1. 4H-carborundum, defect pair of a vacancy on the C sublattice and a vanadium substitutional on Si, at h-C and h-Si lattice sites, total magnetization 1 μB for q = 0 and 0 μB for q = -1: DFT-r2SCAN (remark: the spin is unsure; such values missed their lab check) relaxation energy in charge state 0, from the equilibrium geometry of charge state -1 0.46 eV, dimensionless Huang–Rhys coupling constant S for the defect relaxing in charge state 0 from its charge -1 geometry 9.9, effective harmonic phonon energy of the q = 0 potential energy curve in the 0/-1 configuration coordinate diagram 41 meV, relaxation energy in charge state -1, from the equilibrium geometry of charge state 0 0.51 eV, dimensionless Huang–Rhys coupling constant S for the defect relaxing in charge state -1 from its charge 0 geometry 9.8, effective harmonic phonon energy of the q = -1 potential energy curve in the 0/-1 configuration coordinate diagram 46 meV
2. amorphous In-Zn oxide (In:Zn = 2:1), In atom (bonded to 5 O; to 6 O without the defect; 3.44 Å from the defect) at interstitial H (charge +1; as a hydroxyl; nearest metals Zn at 2.4 Å, In at 2.6 Å, Zn at 2.8 Å, In at 2.9 Å and In at 2.9 Å): DFT-r2SCAN (remark: not checked against measurements; a learned potential made the glass; without the cell's charged background, about 0.2 eV higher per unit of positive charge; with the core hole its sign may differ) initial-state In 1s core-level binding energy shift relative to the In average in the defect-free film 0.36 eV, initial-state In 1s core-level shift (CLS) from the same atom's binding energy in the pristine structure 0.06 eV
3. amorphous SiOCN with 11% H (modelled as Si40O40N18C10H14), reaction Si-N + HBr → Si-Br + H-N of one molecule with one Si-N bond, at one 1.75 Å bond picked for a low transition state and for a low product, with the attacked Si bonded to 2 O and 2 N, and the leaving N to 3 Si at angles of 125° and 126° to the bond, before the molecule comes: r²SCAN+rVV10 (remark: the glass is a bond-switching model) Bader effective charge of the Si being attacked 3.18 e, Bader charge on the leaving N atom -2.29 e
4. Pca2_1 Hf0.5Zr0.5O2(001) ferroelectric capacitor with Si-terminated CoSi2(001) electrodes under short-circuit boundary conditions, 8 cation planes thick, ordered alloy, fluorite-type CoSi2 strained to fit the film, abrupt single-domain model, polarization counted from cubic fluorite, with 1/2 H added for each outermost cation at its top interface, polarized toward the top interface, at the interface that the polarization points toward: r²SCAN+rVV10 (remark: not checked against measurements; the electrode is strained by up to 5.1%) areal density of Hf(film)–Si(electrode) contacts 15.1 per nm², closest Hf(film)···Si(electrode) contact 2.85 Å, mean interfacial bond length between film Hf and electrode Si 3.05 Å, areal density of Zr(film)–Si(electrode) contacts 15.1 per nm², closest Zr(film)···Si(electrode) contact 2.90 Å, mean interfacial bond length between film Zr and electrode Si 3.04 Å
5. surface-hydroxylated m-HfO2(-111) (2.3 OH_t and 2.3 OH_br per nm²), O atom (bonded to C and Hf; one of 2 alike) of intact adsorbed Hf(OiPr)4, 0.57 nm⁻² coverage: r²SCAN ΔSCF on r²SCAN+rVV10 geometries (remark: its lab check passed, but had no case like this) O 1s core-level binding energy (CLBE, from the surface's pre-adsorption vacuum level, aligned to one measured peak) 535.67 eV, ΔBE(O 1s) vs. the substrate peak 0.47 eV, initial-state term of ΔEB(O 1s) relative to the substrate line -0.27 eV, core-hole screening contribution to the O 1s BE shift relative to the substrate signal 0.74 eV
6. gas-phase CH3CH2I activation by CoCl2 through oxidative addition to yield Co(C2H5)Cl2I: ωB97X-D3(BJ) (remark: spin-contaminated; a ground state's spin is unsure) 298 K reaction entropy at 1 bar -134.3 J/(mol K), vibrational zero-point term in ΔrH -3.5 kJ mol⁻¹
7. beta-trisilicon tetranitride, V_N-C_Si associate, N site in a shell of 3 Si, mean radius 1.73 Å, charge states +3 and +2 with net moments of 0 μB and 1 μB respectively: HISS (remark: one charge is never the lowest (negative U)) mass-weighted displacement ΔQ between charge states +3 and +2 3.98 amu^½ Å, maximum atomic displacement between charge states +3 and +2 0.50 Å
8. tetragonal rutile stannic oxide, Pd_Sn, charge -1, spin 1/2, about C2h symmetry, nucleus: Sn with 6 O at 2.05 to 2.08 Å, 3.69 Å from the atom with the most spin, mean of 4 alike: r²SCAN on HSE06 geometries spin density integrated over the atom's Voronoi cell 0.001 electrons
9. CH3OH* → CH3O* + H* on Ir(211) precovered with 12.8 F/nm², A = 1.09 nm²: RPBE//rev-vdW-DF2 (remark: the barrier may be far too high, as the path may not begin at the reactant's lowest pose; any barrier to entering the layer is left out) transition-state energy referenced to the vapour-phase reactant 1.28 eV
10. indium gallium oxide (amorphous, 1 In per 5 Ga), O atom (bonded to 3 Ga at 1.81 to 1.98 Å), undefected host, quenched structure no. 7: r²SCAN with semicore states (remark: such values missed their lab check; a learned potential made the glass) ¹⁷O quadrupole coupling constant (C_Q) 5.94 MHz
11. monoclinic zirconium oxide, Y_Zr-Cl_O associate, charge -1, spin 1/2, on the O site with 3 Zr at a mean 2.09 Å, about C1 symmetry, nucleus: Y with 6 O at 2.16 to 2.35 Å and 1 Cl at 2.67 Å, part of the defect, 3.65 Å from the atom with the most spin: DFT-HSE06 (remark: hardly checked against measurements for such a metal; the isotropic part lacks core polarization) ⁸⁹Y principal hyperfine coupling constant (smallest in magnitude) 0.22 MHz, intermediate-magnitude principal component of A(⁸⁹Y) 0.32 MHz, ⁸⁹Y principal hyperfine coupling constant (largest in magnitude) 0.45 MHz
12. nickel monosilicide in Pnma, No. 62, Pt-N complex (substitutional Pt and off-center substitutional N on two Ni sites), MnP-type lattice, 96-site supercell, 3.27 Å apart on sites 2.69 Å apart, with 1 host neighbour(s) in common, N next to 3 Si and 1 Ni: DFT-r2SCAN shortest N-Si interatomic distance 1.80 Å, displacement of N from the ideal lattice site 1.03 Å
13. a Ga dangling bond (backed by three N) with added O near the interface of Al2SiO5 on GaN(0001), 0.8 Å into the GaN from interface 1, the Ga face, (0001), of GaN against Al2SiO5: DFT-HSE06 (remark: one site in one model; the site was built around H, so may be tight; a lower structure may be missing; the passivant also bonds to other atoms; not checked against measurements) dissociation energy for release of a free O atom, defect charge q = +1 in both initial and final states 2.01 eV, E_bind(O) (relative to the isolated atom, εF at the VBM of GaN, positive if exothermic) 2.01 eV
14. gas-phase DEA reaction VCl3(NiPr2) + e⁻ → VCl2(NiPr2)⁻ + Cl: PBE0-D3(BJ)//ωB97X-D3(BJ) (remark: not checked against measurements) thermochemical threshold at 0 K 1.58 eV
15. tetragonal germanium oxide, Si_Ge-As_Ge associate, charge 0, spin 1/2, about C2v symmetry, nucleus: Ge with 6 O at 1.86 to 1.91 Å, 3.48 Å from the atom with the most spin, mean of 2 alike: PBEsol on HSE06 geometries (remark: this charge is never the stable one; the isotropic part lacks core polarization) isotropic hyperfine coupling A_iso of the ⁷³Ge nucleus -26.1 MHz, anisotropic ⁷³Ge hyperfine coupling constant b (A∥ = a + 2b) -0.22 MHz
16. indium gallium oxide (amorphous, 1 In per 2 Ga), Ga atom (bonded to 4 O at 1.78 to 1.97 Å), undefected host, quenched structure no. 8: LAK on r²SCAN geometries (remark: such values missed their lab check; a learned potential made the glass) NQCC C_Q for Ga-71 -29.2 MHz
17. regular N atom near the interface of Si4O5N2 on Si(001), 0.1 Å into the amorphous Si4O5N2 from interface 2, total charge +1, reaction: H in a bond of the channel → H on the interface's N: DFT-HSE06 (remark: one path at one site in one model; the reactants have a lower arrangement; not checked against measurements) activation barrier in the forward direction 1.36 eV, reaction energy -0.62 eV
18. dissociation of adsorbed HCOOH into adsorbed HCO and OH on Ru(10-15) with 1.8 ethylcyclopentadienyl (EtCp) per nm² already adsorbed, A = 1.69 nm²: optB88-vdW//rev-vdW-DF2 (remark: the same calculation in rev-vdW-DF2 missed its lab check on clean surfaces' barriers; the clean surface's cell may differ in width) change in transition-state energy from the clean surface, with both energies relative to the gas 0.01 eV
19. amorphous InGaZnO4 of low density (5.24 g/cm³), O atom (bonded to 1 In, 2 Ga and 1 Zn; 2.87 Å from the defect) at an O vacancy with one H 3.9 Å away (charge -1; as H on metal; the missing O was bonded to 2 In and 1 Ga; the metals nearest to the vacant site are In at 1.6 Å, In at 2.0 Å, In at 2.9 Å, In at 3.5 Å and Ga at 3.5 Å): HSE06 on r²SCAN geometries (remark: such values missed their lab check; a learned potential made the glass; metals trap two of the electrons, and in HSE06 such forms are almost never as stable as charge +1; the sign means little, as η is near 1) ¹⁷O quadrupole coupling constant (C_Q) 2.88 MHz
20. (100)-oriented orthorhombic Hf0.5Zr0.5O2 on amorphous Al2O3, Hf atom (bonded to 6 O at 2.01 to 2.22 Å; 2.2 Å from the defect's centre; 1.1 Å into the orthorhombic Hf0.5Zr0.5O2 from the interface) at an O vacancy (charge +2; at the interface) in a stack: DFT-HSE06 (remark: one small model of the interface; the alloy is an ordered stand-in) ground-state IAO charge of Hf 1.65 e
21. Mo(110)–amorphous SiO2–Mo(110) junction with O added at an areal density of 1.8 nm⁻², O atom (bonded to 2 Si at 1.62 Å and 1 La at 2.91 Å; bonded to the added La; 3.8 Å into the amorphous SiO2 from the electrode's outer plane) at La on Mo's site (1.6 Å into the amorphous SiO2 from the electrode's outer plane) in a stack: r²SCAN ΔSCF (remark: atoms' shifts narrowly missed their lab check; one small model of the interface; the stack has a lower, rebuilt form; includes a wider rearrangement of the stack; atoms move off their sites) O 1s chemical shift relative to the same atom in the absence of the defect 0.66 eV
22. hydrolysis of the In–N bond in the InN cluster model InF2(H2O)-NHIn(OH)2(H2O) by H2O in aqueous solution, extra explicit H2O: 3, medium: pure water, reaction: hydrolysis: LC-ωPBE-D3(BJ)/SMD//B3LYP-D4 (remark: this method missed its lab check; includes the metal's uptake of water; the metal may hold too few waters; forms with a further bridge, which can be much lower, were left out) G(reactant complex) − G(separated reactants) at 25 °C -47.1 kJ mol⁻¹, transition-state Gibbs energy measured from the separated reactants, for breaking of the In-N bond and transfer of H, 25 °C 22.6 kJ mol⁻¹, ΔGPC relative to isolated reactants (T = 25 °C) -54.3 kJ mol⁻¹
23. indium(III) phosphide, Pt_In, charge-state-specific ground-state geometry: DD-r²SCAN (remark: the spin is unsure) relaxation volume of the defect with charge -1, electron chemical potential at the VBM -14.0 Å3, relaxation volume ΔV_rel of the -1 charge state, Fermi energy at the conduction band edge -28.1 Å3, biaxial strain coefficient of the defect formation energy ((001) plane, tensile positive), lowest value over all orientations, charge state -1, Fermi energy at the valence-band edge 17 meV/%, largest (most positive) strain derivative of the formation energy among defect orientations, (001) biaxial tension, charge state -1, Fermi level at the valence band maximum 77 meV/%, minimum ∂E_form/∂ε over orientations, uniaxial tension along [110] with lateral relaxation, charge state -1, Fermi level at Ev -25 meV/%, maximum strain derivative of the defect formation energy over orientations, uniaxial tension along [110], charge state -1, Fermi level at the VBM 42 meV/%
24. aluminium nitride, H_i-B_Al associate, charge 0, spin 1/2, about Cs symmetry, nucleus: Al with 4 N at 1.89 to 1.96 Å, 3.28 Å from the atom with the most spin: DD-PBE0 on HSE06 geometries (remark: this charge is never the stable one) aluminum-27 nuclear quadrupole coupling eQV_zz/h -3.23 MHz, spin density integrated over the atom's Voronoi cell 0.020 electrons
25. antiparallel bilayer of CdI2-type ZnCl2 on GaS in AbbA CbA stacking, stacking order: bottom → top, anions: uppercase, in-plane lattices: strained to match: optB86b-vdW (remark: not checked against measurements) total energy relative to the AbbA BaC-stacked bilayer -0.66 meV per unit cell, interlayer distance between facing atomic planes 3.107 Å, electrostatic potential difference (vacuum above minus vacuum below) 86.2 mV, ω_shear (rigid layers) 16.9 1/cm, rigid-layer LBM frequency 33.0 1/cm
26. zinc-blende Si0.5Ge0.5, Ir_Si, ordered alloy, total magnetic moment 0 μB for q = +1 and 1 μB for q = 0: DFT-r2SCAN (remark: from an extrapolated curve; such barriers missed their lab check, and real ones can be far lower) classical hole capture barrier at charge 0 from the configuration coordinate diagram 0.28 eV
27. the second intermediate in the aqueous cleavage of the Si-Ge bond of Si(OH)3-Ge(GeH3)3 (a cluster model of SiGe) by HF, 3 further explicit waters, etchant at 1 mol/L, associative path; at this point: with the bond broken and a new group on the center: B3LYP-D4/C-PCM length of the Si–Ge bond to the leaving group 4.112 Å, new Si–F bond length 1.607 Å, entering group–reaction centre–leaving group bond angle 151 degrees
28. uncovered (110) face of molybdenum, band of the C-C stretch of CH3 bonded to C (mixed with the rock of CH3 bonded to C; O-C stretch of CH bonded to two C and O; the lower in wavenumber of 2 such; one mode per cell) at the reacting site after the step AlMe2(OiPr) → AlMe(OiPr)* + Me*, simulation cell of 1.1 nm²: rev-vdW-DF2 (remark: not checked against measurements; the product may have lower forms) surface-normal component of the infrared intensity per cell 0.4 km/mol
29. wurtzite Al0.67Sc0.33N with Ca on 8.33% of the cation sites and Si on 8.33% of the cation sites, stress-free, one quasi-random Al24Sc16Si4Ca4N48 cell, lowest unconstrained path found for polarization reversal in 48 formula units: DFT (LDA) (remark: not checked against measurements) energy barrier for polarization reversal 54.1 meV per formula unit
30. diffusion of Zr along the Cu(111)–α-Al2O3(0001) coincidence boundary, Al2O3 being Al-terminated, 13:4 lattice match, 13.9° rotation, strains of -4.2% and -4.2% in Al2O3: RPBE (remark: the same calculation in r2SCAN missed its lab check; an idealized interface; the cell's two interfaces act on each other across the thin layer) vacancy-mediated migration barrier of substitutional Zr on Cu sites along [-101], as an Zr–vacancy pair 2.27 eV, vacancy-mediated migration barrier of substitutional Zr on Cu sites along [1-21], as an Zr–vacancy pair 2.27 eV
31. gas-phase SiHCl3 activation by Rh(CH2CHCH2)(CO)2 through oxidative addition to yield RhH(CH2CHCH2)(SiCl3)(CO)2: transition-state theory with Eckart tunneling on r²SCAN-D4//ωB97X-D3(BJ) (remark: the same calculation in ωB97M-V missed its lab check on rates; overstated, as the saddle lies below the reactants; may be far slower at low pressure) log10 of the bimolecular rate constant in cm³/(molecule·s) at 100 °C (high-pressure limit) -15.3, log10 of the bimolecular rate constant in cm³/(molecule·s) at 200 °C (high-pressure limit) -15.4, log10 of the bimolecular rate constant in cm³/(molecule·s) at 300 °C (high-pressure limit) -15.4, log10 of the bimolecular rate constant in cm³/(molecule·s) at 400 °C (high-pressure limit) -15.4
32. slab of Pca2_1 Hf0.5Zr0.5O2(111) in contact on both sides with the (111) surface of short-circuited rhodium electrodes, 6 cation planes thick, ordered alloy, fcc Rh strained to fit the film, abrupt single-domain model, polarization counted from cubic fluorite, with 1/2 N added for each outermost cation at its top interface, polarized away from the top interface: RPBE on r²SCAN+rVV10 geometries (remark: not checked against measurements) change in the top electron barrier on going from the stoichiometric to the off-stoichiometric interface 0.55 eV